Computed values

According to BLYP, the (101) surface of MnRh2Al3 [P4/mmm] (11.2 Å film) has a density of states within about 0.2 eV of the Fermi level of 0.523 states/eV per atom, a spin polarisation near the Fermi level of -40.11 % and a largest spin moment on one atom of 2.701 μB.